First-principles data

According to DFT (r2SCAN), NaBa2TaO5 [Immm] has a CBM effective mass of 0.52 mₑ.